* Cu<sub>6</sub>NiPt (P4/mmm): r2SCAN electrical resistivity at 300 K 3.6 μΩ cm